Calculated properties

## ZrNi5Zn7 (Imm2)
DFT-r2SCAN results
average Bader volume per Zr atom: 14.6 Å^3
average Bader volume per Ni atom: 12.6 Å^3
average Bader volume per Zn atom: 13.2 Å^3

## Ba3In2GeSi (Imm2)
DFT-r2SCAN results
average Bader volume per Ba atom: 31.9 Å^3
average Bader volume per In atom: 32.3 Å^3
average Bader volume per Ge atom: 40.3 Å^3
average Bader volume per Si atom: 40.0 Å^3

## Ir2AlB2 (I4/mmm)
DFT-r2SCAN results
average Bader volume per Ir atom: 19.7 Å^3
average Bader volume per Al atom: 4.9 Å^3
average Bader volume per B atom: 6.1 Å^3

## Fr3LaF6 (C2/m)
DFT-r2SCAN results
average Bader volume per Fr atom: 43.0 Å^3
average Bader volume per La atom: 19.2 Å^3
average Bader volume per F atom: 19.6 Å^3

## MgZrZn2 (P4/mmm)
DFT-r2SCAN results
average Bader volume per Mg atom: 6.3 Å^3
average Bader volume per Zr atom: 16.9 Å^3
average Bader volume per Zn atom: 23.8 Å^3

## Hg(OH)F (P212121)
DFT-r2SCAN results
average Bader volume per Hg atom: 20.3 Å^3
average Bader volume per O atom: 14.3 Å^3
average Bader volume per H atom: 1.3 Å^3
average Bader volume per F atom: 15.2 Å^3

## MnSb4Se7 (Cm)
r²SCAN+rVV10 results
average Bader volume per Mn atom: 12.6 Å^3
average Bader volume per Sb atom: 23.7 Å^3
average Bader volume per Se atom: 30.8 Å^3

## VCr3 (Cmcm)
DFT-r2SCAN results
average Bader volume per V atom: 11.6 Å^3
average Bader volume per Cr atom: 13.3 Å^3

## C14H19NO4 (P21)
r²SCAN+rVV10 results
average Bader volume per C atom: 9.0 Å^3
average Bader volume per H atom: 6.1 Å^3
average Bader volume per O atom: 17.4 Å^3
average Bader volume per N atom: 12.8 Å^3

## La4Mg3Al (P4/mmm)
DFT-r2SCAN results
average Bader volume per La atom: 30.7 Å^3
average Bader volume per Mg atom: 29.3 Å^3
average Bader volume per Al atom: 33.4 Å^3

## FeTaO4 (Cmm2)
r²SCAN+U results
average Bader volume per Fe atom: 7.6 Å^3
average Bader volume per Ta atom: 9.0 Å^3
average Bader volume per O atom: 12.6 Å^3

## CaAgZn (Ima2)
DFT-r2SCAN results
average Bader volume per Ca atom: 14.9 Å^3
average Bader volume per Ag atom: 27.5 Å^3
average Bader volume per Zn atom: 22.9 Å^3